Task: estimate the r2SCAN result for Mg2Rh2In3 (space group C2/m).
Answer: Drude plasma frequency 4.62 eV, root-mean-square Fermi velocity 6.78 ×10⁵ m/s, interconnect figure of merit ρλ 16.5 ×10⁻¹⁶ Ω m², lowest free-carrier plasma energy 3.51 eV, plasma frequency along the direction where it is highest 5.12 eV and resistivity–mean free path product along the best axis 13.8 ×10⁻¹⁶ Ω m²

Task: estimate the r²SCAN+rVV10 result for Rb3ScSb2Te6 (space group C2/m).
Answer: K/G 1.71, P-wave velocity VP 3.35 km/s, vt 1.92 km/s, vm 2.13 km/s, TD 193 K and minimum lattice thermal conductivity 0.37 W m-1 K-1

Q: What does r2SCAN give for FeCo3Ir (space group C2/m)?
A: The dNN(Co–Co) is 2.47 Å, the shortest Co–Ir bond length is 2.54 Å and the shortest Fe–Co bond length is 2.54 Å.

Task: estimate the r²SCAN+U result for Li3FeV(PO4)2F2 (space group P-1).
Answer: electron effective mass m* 5.90 m₀